First-principles data

According to rev-vdW-DF2, CoH(PF3)3 adsorbed on Co(0001) (remark: this method missed its lab check; some starts fell apart, so it may be short-lived) has a reaction energy to form it from solid cobalt and gaseous HF, PH3 and H2 of -7.58 eV.
According to HSE06, interstitial fluorine in amorphous indium gallium oxide (In:Ga = 1:5) (site occupied as fluoride at defect charge -1, F bound 2.00 Å from Ga and 2.22 Å from In, electron chemical potential at the CBM, ½F2 reference state) (remark: a learned potential made the glass; not checked against measurements; one site in one model) has a formation energy in charge state -1 of -3.18 eV.